Simulation summary

With r²SCAN, we obtain for Cu3As [I-43d] a n(Cu 3d) per atom summed over filled states of 9.7, an occupied Cu 3d band center relative to the Fermi level of -3.13 eV, a n(As 4s) per atom summed over filled states of 1.7, an occupied As 4s band center relative to the Fermi level of -11.87 eV, a n(As 4p) per atom summed over filled states of 4.2 and an occupied As 4p band center relative to the Fermi level of -4.32 eV. Calculations on La2Ni4AlGe3 [P-4m2] with r²SCAN yield a n(La 5d) per atom summed over filled states of 2.3, an occupied La 5d band center relative to the Fermi level of -2.67 eV, a n(La 4f) per atom summed over filled states of 0.2, an occupied La 4f band center relative to the Fermi level of -1.83 eV, a n(Ni 3d) per atom summed over filled states of 8.9 and an occupied Ni 3d band center relative to the Fermi level of -1.94 eV. Calculations on Sr6Gd2Al4O15 [C2, monoclinic] with r²SCAN yield a volume of 15 A^3/atom. Calculations on Pt5InP [P4/mmm, tetragonal] with r²SCAN yield a CIELAB lightness L* of 81, an a* of 0.00, a b* of 0.00 and a chroma C* of 0.00. Calculations on Sc4Ge2C [I4/mmm, tetragonal] with r²SCAN yield a Sc 3d contribution to N(E_F) in states per eV per Sc atom of 0.11, a Ge 4s contribution to N(E_F) in states per eV per Ge atom of 0.002, a Ge 4p contribution to N(E_F) in states per eV per Ge atom of 0.040 and a C 2p contribution to N(E_F) in states per eV per C atom of 0.015. With r²SCAN+rVV10, we obtain for C14H18N3OP [Cmc2_1, orthorhombic] an E_f of -0.2 eV atom⁻¹. Calculations on TlHg6Se4Br5 [I4/m] with r²SCAN+rVV10 yield a V_zz(Tl) of -2.41 ×10²¹ V/m², a thallium electric field gradient (EFG) asymmetry parameter of 0.00, a V_zz(Se) of -7.95 ×10²¹ V/m² and a selenium electric field gradient (EFG) asymmetry parameter of 0.32. Calculations on Y2Ag3Si [Fmmm] with r²SCAN yield an ε_2 at 0.5 eV excluding the intraband (Drude) term of 77, an ε_2 at 0.75 eV excluding the intraband (Drude) term of 52, an ε_2 at 1 eV excluding the intraband (Drude) term of 38, an ε_2 at 1.25 eV excluding the intraband (Drude) term of 25, an ε_2 at 1.5 eV excluding the intraband (Drude) term of 22 and an ε_2 at 2 eV excluding the intraband (Drude) term of 11.